Calculated properties

| compound | symmetry | method | ε_2 at 3 eV excluding the intraband (Drude) term | ε_2 at 5 eV excluding the intraband (Drude) term |
|---|---|---|---|---|
| Ag₄In | I4/m | r2SCAN meta-GGA | 5.7 | 2.9 |